Calculated properties

Q: What does r²SCAN+rVV10 give for hexagonal cesium indium sulfide (Cs6InS4) (space group No. 186)?
A: The energy above hull is 30 meV/atom, the cohesive energy is 3.01 eV/atom and the density is 4.06 g/cm³.

Task: estimate the r2SCAN meta-GGA result for rhombohedral In-Sn compound In6Sn (space group No. 148).
Answer: energy above hull 37 meV/atom